Ir(111), with a quarter layer of O in fcc hollows (2×2), surface Ir atom (bonded to 9 Ir, and to Br of the adsorbate; 1.2 Å below the adsorbate-free surface's top heavy atom; one of 2 alike) beside intact adsorbed TiBr4, coverage 0.98 per nm²; RPBE ΔSCF on r2SCAN+rVV10 geometries (remark: its lab check passed, but had no case like this; at best metastable, as a reacted form is lower; a bond of the surface opens); Ir 4f7/2 core-level binding energy relative to EF (calibrated against one experimental peak) 60.44 eV; Ir 4f7/2 BE shift from the substrate signal -0.36 eV